Formula, System, Method, Remark, Result
OH-terminated amorphous SiO₂ (4.1 OH nm⁻²), "band of the antisymmetric C-H stretch of CH2 bonded to C and N (the lower in wavenumber of 2 such; one mode per cell) at the reacting site before the step O-H* + (O)2Hf(NEtMe)2* → (O)3Hf(NEtMe)* + HNEtMe (earlier: Hf(NEtMe)4 binds at O-H and loses NEtMe as HNEtMe, then the grafted group loses NEtMe as HNEtMe to another O-H), cell area 1.5 nm²", r2SCAN+rVV10, "such values missed their lab check in r2SCAN+rVV10; one small patch, and a learned potential made the glass", harmonic frequency 2964 cm^-1; anharmonic wavenumber estimated from a Morse potential 2826 cm^-1; harmonic vibrational frequency upon H-to-D isotopic substitution 2198 cm^-1
bare (0001) facet of β-phase Si₃N₄, "band of the rock of CH3 bonded to N (the 2nd highest in wavenumber of 3 such; 2 modes per cell) at the reacting site after the step SiMe3(NMe2) → SiMe3* + NMe2*, cell area 1.5 nm²", rev-vdW-DF2, such values missed their lab check in r2SCAN+rVV10; the product may have lower forms, intensity-weighted harmonic frequency ΣI_iω_i/ΣI_i 1106 cm^-1